First-principles data

1. amorphous oxide with a metal composition of In:Ga:Zn = 3:1:1, O atom (bonded to 4 In; to 3 In and 1 Ga without the defect; 2.18 Å from the defect) at an O vacancy holding one H (charge -1; as H on metal; the missing O was bonded to 3 In and 1 Ga; nearest metals Ga at 1.4 Å, In at 2.0 Å, In at 2.5 Å, In at 3.6 Å and Ga at 3.9 Å): r2SCAN meta-GGA (remark: such values missed their lab check; a learned potential made the glass; metals trap two of the electrons, and in HSE06 such forms are almost never as stable as charge +1) quadrupole coupling C_Q of ¹⁷O 3.48 MHz, field-gradient asymmetry η 0.75
2. methylated a-SiO2 (SiOCH model) with 2.8 Si-CH3 and 1.4 OH per nm², reaction [C4H9O3P]H* + Hf(NMe2)4 → [C4H9O3P]Hf(NMe2)3* + HNMe2 (Hf(NMe2)4 = tetrakis(dimethylamido)hafnium) at a full inhibitor layer of butylphosphonic acid (bound by BuPO3H2 + OH* → PC4H10O3* + H2O; 0.7 per nm²), lateral cell area 1.45 nm², under 10 Pa of gas: transition-state theory on optB88-vdW//r2SCAN+rVV10 (remark: not checked against measurements; one patch of a glass that a learned potential made; the slab may have a lower form; with estimated vibrations) Arrhenius activation energy of desorption of the gaseous product (250 °C) 0.73 eV, log10 of the rate constant of desorption of the gaseous product in s⁻¹ (250 °C) 10.7
3. the reaction SiH2Cl* → SiHCl* + H* on Ru(0001): harmonic transition-state theory on rev-vdW-DF2 (remark: this method missed its lab check on barriers) log10 of the forward rate constant in s⁻¹ (200 °C) 10.7, log10 of the forward rate constant in s⁻¹ (300 °C) 11.1, log10 of the forward rate constant in s⁻¹ (400 °C) 11.4, log10 of the backward rate constant in s⁻¹ (300 °C, per site at unit coverages) 9.2
4. unsupported (001) nanosheet comprising 6 cationic layers of orthorhombic Pca21-HfO2, polar axis c, with 2 × (O added as a peroxide) on each face per 26 Å² cell, faces named by its polarization as cut: r2SCAN+rVV10 (remark: not checked against measurements; the film left that phase as it relaxed, and what it became depends on the search) spacing between cation layers 1 and 2 (counted from the polarization's positive face) 2.626 Å, spacing between cation layers 2 and 3 (counted from the polarization's positive face) 2.624 Å, spacing between cation layers 3 and 4 (counted from the polarization's positive face) 2.618 Å, spacing between cation layers 4 and 5 (counted from the polarization's positive face) 2.623 Å, spacing between cation layers 5 and 6 (counted from the polarization's positive face) 2.626 Å
5. (2×1)-reconstructed Si(100) surface with one Si–OH and one Si–H per dimer, all Si–OH on the same side of the row, F atom (bonded to Si of the surface; one of 2 alike) of reacted F2 (split into 2 × F (on Si)), at a coverage of 0.85/nm²: r2SCAN on r2SCAN+rVV10 geometries (remark: other products may be lower) Bader charge of F (ground state) -0.85 e, Bader charge of F (with the core hole, counting its charge) -0.04 e, adsorbate's gain of Bader electrons with the core hole (which overstates the charge transfer) 0.21, range of the initial-state F 1s shifts over the like atoms (highest less lowest) 0.29 eV
6. Li–Mo pair (neutral atoms, isolated), head-on approach along the lowest potential curve found, at the stated c.m. energy: scalar-relativistic PBE0 (remark: not checked against measurements) distance of closest approach (at 1000 eV) 0.3164 Å, distance of closest approach (at 3000 eV) 0.1823 Å
7. supported cluster of 3 platinum atoms on bare β-Si3N4(0001), no chemical reaction with the support: GGA-PBEsol (remark: the same calculation in r2SCAN+rVV10 missed its lab check; a much lower form may have been missed; the surface is metastable, as it has a lower form) energy of the heaped or upright form less the flat-lying form 3.54 eV
8. L12 Pt3Ag: HSE06 hybrid DFT (remark: not checked against measurements) Fermi surface area summed over both spins 42.2 Å⁻², mean Fermi velocity 7.57 ×10⁵ m/s, density of states at the Fermi level 0.688 states/(eV atom)
9. amorphous InGaZnO4 with 6.9 OH per nm², surface Ga atom (bonded to 4 O, and to N of the adsorbate; 0.7 Å below the adsorbate-free surface's top heavy atom) beside reacted ZrCp(NMe2)3 (turned into C11H24N3Zr (with H from the slab, on Ga and O)), coverage 0.86 per nm²: r2SCAN+rVV10 (remark: one small patch, and a learned potential made the glass; the surface is metastable, as it has a lower form; other products may be lower) shortest bond length Ga-O 1.86 Å, longest bond length Ga-O 2.03 Å, bond length Ga-N (to the adsorbate) 2.03 Å
10. equilibrium in water between reactants [B(OH)4]⁻ + C2H4O2 and products [B(C2H3O2)(OH)3]⁻ + H2O, ligand, in any protonation state: acetate: ωB97M-V/SMD//B3LYP-D4 with 12 explicit outer waters (remark: not checked against measurements, and ωB97M-V/SMD's mean absolute error on binding constants is 1.8 log units) log10 of the equilibrium constant at 25 °C 2.1, standard Gibbs energy of reaction at 25 °C -11.7 kJ/mol
11. bare TiN(100), C atom (bonded to H, O and 2 C) of intact adsorbed AlMe2(OiPr), coverage 0.86 per nm²: r2SCAN+rVV10 bond length C-H 1.10 Å, bond length C-O 1.42 Å, bond length C-C 1.52 Å, height above the adsorbate-free surface's top heavy atom 3.2 Å
12. gas-phase dissociative electron attachment e⁻ + HfCpH → HfCp + H⁻: ωB97M-V//ωB97X-D3(BJ) (remark: not checked against measurements; a ground state's spin is unsure; spin-contaminated; a structure keeps a stray imaginary mode) thermochemical threshold energy at 0 K 2.34 eV
13. TiO2 (rutile phase, 8-f.u. supercell, 1 Ti replaced with Ge), monoclinic Cm structure, (110) film constrained to the IrO2 lattice, directions refer to the ideal rutile cell, taking a ≤ b: GGA-PBEsol (remark: the same calculation in r2SCAN+rVV10 missed its lab check; for one orientation of the dopants; the cell is polar, so this may be a frozen ferroelectric's response; r2SCAN+rVV10 missed a lab check of how strain shifts anatase's soft mode; undoped rutile TiO2 comes out much too soft) soft-mode frequency along a 113 cm-1, soft-mode frequency along b 113 cm-1, soft-mode frequency along c 65 cm-1, soft-mode share of the ionic permittivity along a 0.13, soft-mode share of the ionic permittivity along b 0.13, soft-mode share of the ionic permittivity along c 0.56
14. a-Ta2O5 slab with 4.7 surface OH per nm², reaction [C6H5N]H* + Ru(EtCp)2 → [C6H5N]Ru(EtCp)* + EtCpH (Ru(EtCp)2 = bis(ethylcyclopentadienyl)ruthenium) at a full inhibitor layer of aniline (bound by aniline + OH* → C6H6N* + H2O; 3.9 per nm²), slab cell with a surface area of 1.27 nm²: optB88-vdW//r2SCAN+rVV10 (remark: not checked against measurements; a spectator ligand has slipped on or left its metal; one patch of a glass that a learned potential made; the slab has a lower form) reaction energy (from the separated reactants to the adsorbed products) 2.14 eV
15. Cu2O(100) with 5.6 bridging OH per nm² (a model of copper's native oxide), isopropoxodimethylaluminium adsorbed, 1.43 nm² cell: rev-vdW-DF2//r2SCAN+rVV10 (remark: not checked against measurements; includes a rearrangement of the surface) molecular adsorption energy (negative if bound) -1.49 eV
16. intermediate of the gas-phase ligand exchange MoH2Cp2 + AlCl3 → MoH2CpCl + AlCpCl2, singlet, both breaking and forming bonds present: ωB97X-D3(BJ) Al-C distance (bond that the reaction forms) 1.95 Å, Al-C Mayer bond order (bond that the reaction forms) 0.92